AlI3 adsorbed on Mo(111) was studied in detailed balance with unit sticking on optB88-vdW//rev-vdW-DF2 (remark: the same calculation in rev-vdW-DF2 missed its lab check on binding energies), where its log10 k<sub>des</sub> (s⁻¹) at 200 °C equals -30.5, its log10 k<sub>des</sub> (s⁻¹) at 300 °C equals -22.2 and its log10 k<sub>des</sub> (s⁻¹) at 400 °C equals -16.4.

Within detailed balance with unit sticking on optB88-vdW//rev-vdW-DF2, the CH<sub>2</sub>NH adsorbate on a Mo/Si-terminated (110) slab of tetragonal MoSi<sub>2</sub> (remark: the same calculation in rev-vdW-DF2 missed its lab check on binding energies) is found to have a log10 k<sub>des</sub> (s⁻¹) at 200 °C of -3.5, a log10 k<sub>des</sub> (s⁻¹) at 300 °C of 0.2 and a log10 k<sub>des</sub> (s⁻¹) at 400 °C of 2.8.

Within detailed balance with unit sticking on r2SCAN+rVV10//rev-vdW-DF2, Al(C2H5)2(acac) adsorbed on Al-terminated RuAl(100) (acac: acetylacetonate) (remark: the same calculation in rev-vdW-DF2 missed its lab check on binding energies) is found to have a log10 k<sub>des</sub> (s⁻¹) at 200 °C of -8.1, a log10 k<sub>des</sub> (s⁻¹) at 300 °C of -3.0 and a log10 k<sub>des</sub> (s⁻¹) at 400 °C of 0.5.

Within detailed balance with unit sticking on rev-vdW-DF2, HCHO adsorbed on C49 TiSi<sub>2</sub>(021) with Si termination (a < c < b setting) (remark: this method missed its lab check on binding energies; the surface itself rearranges) is found to have a log10 k<sub>des</sub> (s⁻¹) at 200 °C of -1.8, a log10 k<sub>des</sub> (s⁻¹) at 300 °C of 1.5 and a log10 k<sub>des</sub> (s⁻¹) at 400 °C of 3.9.

Within detailed balance with unit sticking on r2SCAN+rVV10//rev-vdW-DF2, SiF<sub>3</sub>N(CH<sub>3</sub>)<sub>2</sub> adsorbed on the Si-terminated Mo<sub>3</sub>Si(110) surface (remark: the same calculation in rev-vdW-DF2 missed its lab check on binding energies) is found to have a log10 k<sub>des</sub> (s⁻¹) at 200 °C of 10.6, a log10 k<sub>des</sub> (s⁻¹) at 300 °C of 11.7 and a log10 k<sub>des</sub> (s⁻¹) at 400 °C of 12.4.

Within detailed balance with unit sticking on rev-vdW-DF2, cyclo[CH2CH2CH2CH2CH2CH2] adsorbed on Mo/N-terminated β-Mo2N(001) (remark: this method missed its lab check on binding energies) is found to have a log10 k<sub>des</sub> (s⁻¹) at 200 °C of 8.3, a log10 k<sub>des</sub> (s⁻¹) at 300 °C of 9.5 and a log10 k<sub>des</sub> (s⁻¹) at 400 °C of 10.3.

Within detailed balance with unit sticking on r2SCAN+rVV10//rev-vdW-DF2, SiBr3I adsorbed on Si-terminated TiSi(210) (axes b < c < a) (remark: the same calculation in rev-vdW-DF2 missed its lab check on binding energies; some starts fell apart, so it may be short-lived) is found to have a log10 k<sub>des</sub> (s⁻¹) at 200 °C of 7.9, a log10 k<sub>des</sub> (s⁻¹) at 300 °C of 9.4 and a log10 k<sub>des</sub> (s⁻¹) at 400 °C of 10.4.

Within detailed balance with unit sticking on rev-vdW-DF2, IrF<sub>6</sub> adsorbed on IrAl(110) exposing both Al and Ir atoms (remark: this method missed its lab check on binding energies; the surface itself rearranges; some starts fell apart, so it may be short-lived) is found to have a log10 k<sub>des</sub> (s⁻¹) at 200 °C of -27.2, a log10 k<sub>des</sub> (s⁻¹) at 300 °C of -19.6 and a log10 k<sub>des</sub> (s⁻¹) at 400 °C of -14.2.

Within detailed balance with unit sticking on RPBE//rev-vdW-DF2, C<sub>2</sub>H<sub>2</sub> adsorbed on the nitrogen-terminated (10-11) face of epsilon-phase TaN (remark: the same calculation in rev-vdW-DF2 missed its lab check on binding energies) is found to have a log10 k<sub>des</sub> (s⁻¹) at 200 °C of -13.5, a log10 k<sub>des</sub> (s⁻¹) at 300 °C of -8.1 and a log10 k<sub>des</sub> (s⁻¹) at 400 °C of -4.4.

Within detailed balance with unit sticking on rev-vdW-DF2, (CH3)2NNH2 adsorbed on Ni(111) (remark: this method missed its lab check on binding energies) is found to have a log10 k<sub>des</sub> (s⁻¹) at 200 °C of 3.5, a log10 k<sub>des</sub> (s⁻¹) at 300 °C of 6.0 and a log10 k<sub>des</sub> (s⁻¹) at 400 °C of 7.6.

Al(N(CH<sub>3</sub>)<sub>2</sub>)2(Me-amd) on Al/Rh-terminated RhAl(110) (Me-amd: N,N'-dimethylacetamidinate) was studied in detailed balance with unit sticking on r2SCAN+rVV10//rev-vdW-DF2 (remark: the same calculation in rev-vdW-DF2 missed its lab check on binding energies), where its log10 k<sub>des</sub> (s⁻¹) at 200 °C equals -6.4, its log10 k<sub>des</sub> (s⁻¹) at 300 °C equals -1.3 and its log10 k<sub>des</sub> (s⁻¹) at 400 °C equals 2.3.

a CH<sub>3</sub>C(O)CHCCH<sub>2</sub> surface species on ScSi(010) with Sc and Si in the topmost layer (axis lengths c < a < b) was studied in detailed balance with unit sticking on optB88-vdW//rev-vdW-DF2 (remark: the same calculation in rev-vdW-DF2 missed its lab check on binding energies; the program warned about an electronic state), where its log10 k<sub>des</sub> (s⁻¹) at 200 °C equals -21.2, its log10 k<sub>des</sub> (s⁻¹) at 300 °C equals -14.2 and its log10 k<sub>des</sub> (s⁻¹) at 400 °C equals -9.3.